Simulation summary

V$_{10}$MnCuSi$_{4}$ (I$\bar{4}$2m, #121) by GGA-PBEsol (remark: doubtful: the average over energy may be far from the value at the Fermi level itself, and can even change the other way) -> electronic density of states near the Fermi level (within about 0.4 eV) 0.743 states/eV per atom
La$_{2}$Fe$_{2}$SiGe$_{3}$ (Pm, #6) by GGA-PBEsol -> electronic density of states near the Fermi level (within about 0.4 eV) 0.581 states/eV per atom, alloy formation enthalpy from the P21/m parent compounds LaFeSi$_{2}$ and LaFeGe$_{2}$ -28.62 meV/atom